Calculated properties

monoclinic Cu₁₅Mg₈MnO₃₂ [No. 12]
functional: r²SCAN+U
remark: the magnetic order is undecided
E(lowest non-FM order) − E(FM): -0.1 meV per magnetic atom

tetragonal La₂InO₂ [No. 139]
functional: r²SCAN
E(lowest non-FM order) − E(FM): -26 meV per magnetic atom

orthorhombic Y₁₁Al₂₀MoO₄₈ [No. 22]
functional: r²SCAN
remark: the magnetic order is undecided
E(lowest non-FM order) − E(FM): 0.0 meV per magnetic atom